DFT-PBEsol run on Si(100)-(2×1), with one H on each dimer atom, band of the C-C stretch of CH3 bonded to C (mixed with the rock of CH3 bonded to C; the higher in wavenumber of 2 such; one mode per cell) at the reacting site after the step Si-H* + Hf(NEtMe)4 → Si-NEtMe* + HfH(NEtMe)3, 1.2 nm² cell (remark: not checked against measurements; the product may have lower forms; rough, from few k-points) finished: infrared intensity per cell, sum of the two in-plane polarizations = 1.1 km/mol
r²SCAN+rVV10 run on OH-terminated α-cristobalite SiO₂(101) with 4.9 single Si-OH groups per nm², band of the umbrella of CH3 bonded to C (2 modes per cell) at the reacting site after the step O-H* + Hf(MeCp)2Me(OMe) → O-Hf(MeCp)2Me* + MeOH, cell area 1.6 nm² (remark: not checked against measurements; the product may have lower forms) finished: IR intensity per cell with the field normal to the surface = 0.5 km/mol